According to DFT-r2SCAN, the P_Si–H_i pair in α-quartz silicon dioxide (No. 154) (charge 0, atom: O with 1 P at 1.63 Å and 1 Si at 1.64 Å, 1.6 Å from the defect) has a ground-state partial charge on oxygen from Bader analysis of -1.56 e and a change in O Bader charge relative to the perfect crystal of 0.06 e.